Calculated properties

- tetragonal MgCu₂S₂ in P4̄m2, tetragonal: LDA theoretical smallest direct gap 0.169 eV
- monoclinic ordered In₀.₇₅Al₀.₂₅N in Pm, monoclinic, [100] axis strained uniaxially by -2%: PBE0@PBE theoretical smallest direct gap 2.078 eV